Simulation summary

Formula	System	Theory	Remark	Reaction energy (each species adsorbed separately) [eV]
Si3H8* → SiH3SiH2* + SiH3* on Si-terminated NbSi2(10-12) with 7.8 CH3O nm⁻² preadsorbed	slab area 1.53 × 10⁻¹⁴ cm² per cell	r2SCAN+rVV10//rev-vdW-DF2	not checked against measurements; the surface itself rearranges; an adsorbed state may be short-lived; it may split as it lands; the layer rearranges into a higher form than its reference, and a lower one may exist	0.88